| compound | space group | theory | enthalpy of formation [eV per atom] |
|---|---|---|---|
| KScSeTe | R3m | r2SCAN+rVV10 | -1.67 |
| BaCu$_{4}$Si$_{2}$Sr | P-6m2 | r2SCAN | -0.30 |